First-principles data

compound; symmetry; theory; remark; ΔH_mix relative to PbSn4SeTe4 (I4/mmm) and PbSn4STe4 (I4/mmm) [meV per atom]
Pb2Sn8SeSTe8; Cmmm; DFT-HSE06; doubtful: it includes the strain energy of another functional's geometry; -0.067